First-principles data

Within r2SCAN+rVV10, the reaction [C2H3O2]* + Ru(EtCp)(NC4H4) → EtCp* + [C2H3O2]Ru(NC4H4) (Ru(EtCp)(NC4H4) = (ethylcyclopentadienyl)(pyrrolyl)ruthenium) at a full inhibitor layer of acetic acid (bound by AcOH + OH* → C2H3O2* + H2O; 0.7 per nm²) on model SiOCH: methylated a-SiO2, 2.8 Si-CH3 nm⁻², 1.4 OH nm⁻² (1.45 nm² cell) (remark: not checked against measurements; one patch of a glass that a learned potential made; the slab may have a lower form) is found to have a ΔE_rxn (separated reactants → separated products) of 2.89 eV.

Interstitial O neighboring an interstitial H atom in indium gallium zinc oxide (InGaZnO4) (space group P2/m, monoclinic) (Ga and Zn ordered in rows, charge 0, spin 1/2, about C1 symmetry, nucleus: H with 1 O at 0.97 Å, part of the defect, 2.7 Å from the atom with the most spin) was studied in PBEsol on HSE06 geometries (remark: this charge is never the stable one), where its ¹H Fermi contact coupling equals -9.46 MHz, its ¹H dipolar hyperfine coupling T (A∥ = a_iso + 2T) equals 8.74 MHz and its Voronoi spin population of the atom equals 0.007 electrons.

Within HSE06, oxygen vacancy (V_O) close to the interface between amorphous SiO2 and amorphous InGaZnO4 (4.3 Å into the amorphous InGaZnO4 from interface 2, at a site bonded to 4 Zn) (remark: one site in one model) is found to have a total spin moment in charge state +2 of 0.00 μ_B and a shortest distance between Zn atoms on opposite sides of the vacancy, charge state +2 of 3.08 Å.

Within r2SCAN+rVV10 with HSE06 band edges + a polaron self-interaction correction, a substitutional Zn impurity at the B site in h-boron nitride (remark: the host's gap may be too narrow; this method missed its lab check) is found to have a charge-state transition level (-/0) referenced to the VBM of 2.54 eV and a charge-state transition level (-/0) under the CBM of 2.97 eV.

Within rev-vdW-DF2, the band of the antisymmetric deformation of CH3 bonded to N (mixed with the antisymmetric deformation of CH3 bonded to C; scissor of CH2 bonded to C and N; 10 modes per cell) at the reacting site after the step Hf(NEtMe)4 → Hf(NEtMe)3* + NEtMe* on bare p(2x2) Si(100) slab with buckled Si–Si dimers (1.2 nm² cell) (remark: not checked against measurements; the product may have lower forms) is found to have a per-cell infrared absorption intensity for light polarized normal to the surface of 11 km/mol.

Within rev-vdW-DF2, the reaction Ru(dmpd)2* + O* → Ru(CH3C(CH)CHC(CH2)CH3)(dmpd)* + OH* on Ru(0001) (dmpd: 2,4-dimethylpentadienyl) (remark: a lower path, on which other bonds change too, may exist) is found to have a C–H distance in the transition state, breaking bond of 1.36 Å, a H-O bond length in the transition state (forming bond) of 1.28 Å, a TS imaginary mode frequency with a frozen slab (absolute value) of 1403 cm⁻¹, a net atomic Bader charges summed over the adsorbate in the transition state of -0.69 e and a ZPE(TS) − ZPE(reactant state) of -0.17 eV.

An In atom (bonded to 6 O; 3.67 Å from the defect) at an O vacancy holding one H (charge +1; as H on metal; the missing O was bonded to 3 In and 1 Zn; nearest metals In at 2.1 Å, In at 2.3 Å, Zn at 2.4 Å, In at 2.7 Å and Zn at 3.1 Å) in amorphous In-Ga-Zn-O (In:Ga:Zn = 4:2:3) was studied in HSE06 on r2SCAN geometries (remark: such values missed their lab check, which had only other elements; a learned potential made the glass), where its ¹¹⁵In nuclear quadrupole coupling constant (C_Q) equals -121 MHz.

Within harmonic transition-state theory on r2SCAN+rVV10//rev-vdW-DF2, cyclo[CH(O)CH2CHCHCHCH]* + O* → cyclo[CCH2CH(O)CHCHCH]* + OH* on Mo(110) (remark: the same calculation in rev-vdW-DF2 missed its lab check on barriers) is found to have a log10 of the forward reaction rate per site in s⁻¹ at unit coverages and 200 °C of -2.9, a log10 of the forward reaction rate per site in s⁻¹ at unit coverages and 300 °C of -0.1, a log10 of the forward reaction rate per site in s⁻¹ at unit coverages and 400 °C of 1.9 and a log10(k_rev/s⁻¹) at 300 °C, per site at unit coverages of 6.3.

Within LC-ωPBE, a Si dangling bond (backed by two N and one O) near the interface of Si2N2O on Si(001) (3.5 Å into the amorphous Si2N2O from interface 1, total charge 0, reaction: Si• + HF → Si-F + H) (remark: one path at one site in one model; the released atom ends up bonded, not free; an end point may not be fully relaxed; not checked against measurements) is found to have an IS energy referenced to the separated reactants, neutral dangling bond and gas-phase HF of 0.09 eV, a relative energy of the transition state (zero: separated neutral dangling bond and HF gas molecule) of 1.08 eV, a ΔEFS vs. DB⁰ + HF(g) of -0.39 eV and a total-energy change from separated reactants to separated products of -0.75 eV.

An interstitial H atom in hafnon (hafnium(IV) silicate) was studied in G0W0@r2SCAN + r2SCAN relaxation energies (remark: a lower state may be missing; the host's gap may be too narrow; not converged with the cell's size; not checked against measurements), where its charge-state transition level (-/+) referenced to the VBM equals 5.18 eV.

Within r2SCAN, O_i in a-In-Zn-O (In:Zn = 1:1) (charge 0, as a peroxide ion, with O bonded to Zn at 2.12 Å, In at 2.19 Å, and O bonded to In at 2.25 Å, In at 2.34 Å, In at 2.55 Å) (remark: a learned potential made the glass) is found to have an oxygen–oxygen bond length of 1.483 Å, an ω_max of the defect (harmonic, host fixed) of 883 cm⁻¹ and a mean Bader charge on those oxygen atoms of -0.71 e.

Within DD-r2SCAN, an interstitial Co atom in monoclinic hafnium(IV) oxide (net spin 1 μB at charge -2 and 0 μB at charge -3) (remark: one charge is never the lowest (negative U); may be a broken-symmetry spin state; such values missed their lab check) is found to have an energy released on relaxing charge state -2 from the equilibrium geometry of charge state -3 to its own of 0.86 eV, a Huang–Rhys factor on the q = -2 potential energy surface, starting from the q = -3 structure of 28, an energy of the effective phonon mode at charge -2, 1D configuration coordinate for the -2/-3 transition of 24 meV, an energy released on relaxing charge state -3 from the equilibrium geometry of charge state -2 to its own of 0.86 eV, a Huang–Rhys factor on the q = -3 potential energy surface, starting from the q = -2 structure of 27 and an energy of the effective phonon mode at charge -3, 1D configuration coordinate for the -2/-3 transition of 25 meV.

Within B3LYP-D4/C-PCM with no outer waters, the aqueous species Ga(C2H4NO2)(H2O)4²⁺ (octahedral, singlet, ligand bound by 1 O on N and 1 carbonyl O, protonated at amide N; ligand, in any protonation state: acetohydroxamate) is found to have a r(O–H) for the most positive H of 0.974 Å, a vibrational ZPE of 446.1 kJ/mol and a Ga coordination number of 6.

The reaction Mo(cht)(CO)3 → C10H7MoO3* + H* (by C-H scission, on the surface's metal atoms; Mo(cht)(CO)3 = tricarbonyl(cycloheptatriene)molybdenum) at a full inhibitor layer of butylphosphonic acid (bound by BuPO3H2 → PC4H10O3* + ½ H2; 5.6 per nm²) on bare TiN(100) (1.78 nm² cell, gas at 10 Pa) was studied in transition-state theory on rev-vdW-DF2//r2SCAN+rVV10 (remark: not checked against measurements; a surface atom is drawn up, over an unknown barrier; from a constrained structure, not a true saddle; its electronic state is in doubt; with estimated vibrations), where its decadic logarithm of the rate coefficient in s⁻¹ for reaction out of the adsorbed state at 250 °C equals -85.3.

Within r2SCAN-D4/SMD//B3LYP-D4, the aqueous cleavage of the Si-N bond of Si(NH2)3-NHSiH3 (a cluster model of silicon nitride) by water (helped by H2PO4⁻) (3 further explicit waters, etchant at 1 mol/L, associative path) (remark: this method missed its lab check; the change with temperature is unreliable; another path, with a much lower barrier, may be taken instead; ωB97M-V's Si-N barriers are far below those from measured etch rates) is found to have a log10(k_Eyring/s⁻¹) per bond at 80 °C with 1 mol/L etchant of 7.1 and a log10(k_Eyring/s⁻¹) per bond at 160 °C with 1 mol/L etchant of 6.4.

Within ωB97M-V//ωB97X-D3(BJ), the gas-phase dissociation BH2(NEt2)⁺ → BH(NEt2) + H⁺ (remark: not checked against measurements) is found to have a fragmentation energy at 0 K of 9.14 eV.